Simulation summary

Si3Ge (P-4m2) with Zn on 6.25% of the Ge sites (7.5×10²⁰ cm⁻³), ordered alloy, periodic array of neutral dopants, at the undoped r2SCAN lattice, no spin-orbit coupling by DFT (r2SCAN) (remark: not checked against measurements; the band is ill-defined at some k-points) → Fermi-surface band velocity as a fraction of the undoped band's, corrected for folding by the dopant superlattice 0.93, unfolded spectral weight at the Fermi wave vector kF 72 %, fraction of the band's weight on zinc at the Fermi surface 9.0 %, pre-doping band weight on the replaced atom at EF 2.1 %
Zn2SnO4 (P4122) with 25% of the Sn sites occupied by Zr (3.1×10²¹ cm⁻³), neutral dopants in a periodic supercell, undoped r2SCAN lattice parameters, without SOC by HSE06 on r²SCAN geometries (remark: not checked against measurements) → conduction-band velocity normalised to the undoped value, after correction for supercell folding, at the energy to which one electron per dopant would fill the band 1.03, spectral weight of the unfolded conduction band at the level corresponding to one electron per dopant 87 %, fraction of conduction-band weight on zirconium at the level one electron per dopant would fill to 2.3 %, percentage contribution of the replaced atom to the undoped conduction band, at the level it would fill to if each dopant gave one electron 6.1 %
c-Ge (Fd-3m) containing 1.4×10²¹ Be atoms per cm³ on lattice sites (3.12 at.%), periodically repeated neutral dopants, lattice constants fixed at the undoped r2SCAN values, no SOC, L-point conduction band edge by TASK on r²SCAN geometries (remark: not checked against measurements) → Fermi-surface band velocity as a fraction of the undoped band's, corrected for folding by the dopant superlattice 0.99, unfolded spectral weight at the Fermi wave vector kF 88 %, fraction of the band's weight on beryllium at the Fermi surface 2.5 %, pre-doping band weight on the replaced atom at EF 3.1 %
InSb (F-43m) with Bi replacing 1.56% of the Sb atoms (2.3×10²⁰ cm⁻³), periodic doping, neutral charge state, lattice vectors held at pristine r2SCAN+rVV10 values, SOC off by LAK on r²SCAN geometries (remark: not checked against measurements) → conduction-band velocity normalised to the undoped value, after correction for supercell folding, at the energy to which one electron per dopant would fill the band 1, spectral weight of the unfolded conduction band at the level corresponding to one electron per dopant 100 %, fraction of conduction-band weight on bismuth at the level one electron per dopant would fill to 0.9 %, percentage contribution of the replaced atom to the undoped conduction band, at the level it would fill to if each dopant gave one electron 0.8 %
O-doped 4H-SiC (P6₃mc, 1.56% of Si sites substituted, 7.6×10²⁰ cm⁻³), periodic array of neutral dopants, hexagonal site beside 4 C, at the undoped r2SCAN lattice, site symmetry m, no SOC by TASK on r²SCAN geometries (remark: not checked against measurements; another form is close in energy, and other methods may prefer it) → conduction-band velocity normalised to the undoped value, after correction for supercell folding, at the energy to which one electron per dopant would fill the band 0.97, spectral weight of the unfolded conduction band at the level corresponding to one electron per dopant 86 %, fraction of conduction-band weight on oxygen at the level one electron per dopant would fill to 1.7 %, percentage contribution of the replaced atom to the undoped conduction band, at the level it would fill to if each dopant gave one electron 1.1 %
BP (F-43m) with Si on 3.12% of the P sites (1.3×10²¹ cm⁻³), periodic array of neutral dopants, at the undoped r2SCAN lattice, no spin-orbit coupling by DFT (r2SCAN) (remark: not checked against measurements) → Fermi-surface band velocity as a fraction of the undoped band's, corrected for folding by the dopant superlattice 0.97, unfolded spectral weight at the Fermi wave vector kF 90 %, fraction of the band's weight on silicon at the Fermi surface 4.4 %, pre-doping band weight on the replaced atom at EF 1.8 %
Zn-doped InAlP2 (P-4m2, 6.25% of Al sites substituted, 6.8×10²⁰ cm⁻³), ordered alloy phase, periodic dopants in the neutral charge state, undoped r2SCAN lattice vectors, spin-orbit effects omitted by DFT (r2SCAN) (remark: not checked against measurements) → Fermi-surface band velocity as a fraction of the undoped band's, corrected for folding by the dopant superlattice 0.97, unfolded spectral weight at the Fermi wave vector kF 88 %, fraction of the band's weight on zinc at the Fermi surface 2.6 %, pre-doping band weight on the replaced atom at EF 0.3 %
Zn2SnO4 (P4122) with a 6.25% Mo fraction on the Sn sublattice (7.7×10²⁰ cm⁻³), neutral dopants in a periodic supercell, undoped r2SCAN lattice parameters, without SOC by TASK on r²SCAN geometries (remark: not checked against measurements) → conduction-band velocity normalised to the undoped value, after correction for supercell folding, at the energy to which one electron per dopant would fill the band 0.98, spectral weight of the unfolded conduction band at the level corresponding to one electron per dopant 96 %, fraction of conduction-band weight on molybdenum at the level one electron per dopant would fill to 0.8 %, percentage contribution of the replaced atom to the undoped conduction band, at the level it would fill to if each dopant gave one electron 1.5 %
InSb (F-43m) with Se replacing 3.12% of the Sb atoms (4.5×10²⁰ cm⁻³), periodic doping, neutral charge state, lattice vectors held at pristine r2SCAN+rVV10 values, SOC off by HSE06 on r²SCAN geometries (remark: not checked against measurements) → Fermi-surface band velocity as a fraction of the undoped band's, corrected for folding by the dopant superlattice 1.03, unfolded spectral weight at the Fermi wave vector kF 93 %, fraction of the band's weight on selenium at the Fermi surface 3.6 %, pre-doping band weight on the replaced atom at EF 1.5 %
In2O3 (cubic, Ia-3) with a substitutional H content of 4.8×10²⁰/cm³ (1.04% of O lattice sites), neutral dopants in a periodic supercell, undoped r2SCAN lattice parameters, without SOC by TASK on r²SCAN geometries (remark: not checked against measurements) → Fermi-surface band velocity as a fraction of the undoped band's, corrected for folding by the dopant superlattice 0.95, unfolded spectral weight at the Fermi wave vector kF 96 %, fraction of the band's weight on hydrogen at the Fermi surface 0.5 %, pre-doping band weight on the replaced atom at EF 0.4 %
lanthanum-doped cubic SrTiO3 (space group Pm-3m), 12.5% Sr-site substitution, 2.1×10²¹ cm⁻³, neutral dopants in a periodic supercell, undoped r2SCAN lattice parameters, without SOC by HSE06 on r²SCAN geometries (remark: not checked against measurements; forms that distort the whole host were lower) → Fermi-surface band velocity as a fraction of the undoped band's, corrected for folding by the dopant superlattice 1, unfolded spectral weight at the Fermi wave vector kF 98 %, fraction of the band's weight on lanthanum at the Fermi surface 0.7 %, pre-doping band weight on the replaced atom at EF 0.2 %
Mo-site-doped 2H-MoS2 (P63/mmc) with an atomic ratio V/(Mo + V) of 3.12% (5.8×10²⁰ cm⁻³), layered bulk crystal, periodic neutral dopants, pristine r2SCAN+rVV10 cell, no SOC by r²SCAN on r²SCAN+rVV10 geometries (remark: not checked against measurements) → Fermi-surface band velocity as a fraction of the undoped band's, corrected for folding by the dopant superlattice 0.98, unfolded spectral weight at the Fermi wave vector kF 84 %, fraction of the band's weight on vanadium at the Fermi surface 8.4 %, pre-doping band weight on the replaced atom at EF 2.1 %